Crystal & Symmetry & Case & Method & Remark & Maximum binding energy among the configurations examined (attraction positive) [eV] \\
\hline
Cu & Fm-3m, #225 & Mo_Cu + H_i defect complex, periodic simulation cell of 108 sites & PBEsol on rescaled r²SCAN geometries & not checked against measurements & 0.198 \\